1. bare (111)-oriented iridium surface, surface Ir atom (bonded to 9 Ir, and to Si of the adsorbate; 0.1 Å above the adsorbate-free surface's top heavy atom; one of 2 alike) beside reacted SiH2 (split into SiH (on Ir) and H (on Ir)), adsorbed at a surface density of 0.98 × 10¹⁴ per cm²: PBEsol ΔSCF on r²SCAN+rVV10 geometries (remark: its lab check passed, but had no case like this; other products may be lower) BE(Ir 4f7/2) relative to the Fermi edge with single-line experimental calibration 60.40 eV, Ir 4f7/2 binding energy shift relative to the substrate peak -0.40 eV